Calculated properties

We ran PET-MAD-S 1.6 (machine-learned potential) on ZrSnS4 (space group Imma, no. 74) and found that its bulk modulus is 43 GPa.